DFT-HSE06 gives CaGeSe2 (P4/mmm) a calculated lowest direct bandgap of 0.79 eV and a calculated band-gap energy (incl. SOC) of 0.74 eV.